DFT results

Task: estimate the DFT (PBEsol) result for Co8 Cu4 Ni1 Pd2 Pt1 (I4/mmm, no. 139).
Answer: formation enthalpy 0.11 eV/atom

Task: estimate the MS1 result for Al1 Hf4 P1 (I422, no. 97) (remark: doubtful: it includes the strain energy of another functional's geometry).
Answer: formation enthalpy -0.68 eV/atom

Q: What does DFT (PBEsol) give for CoPt2Ni9 (P-3m1)?
A: The formation enthalpy is -0.03 eV/atom.

Q: What does DFT (r2SCAN) give for Ti4MoWCr6 (I4/mmm) (remark: doubtful: a missing or small moment may come from starting with too little spin, or none)?
A: The formation enthalpy is 0.19 eV/atom.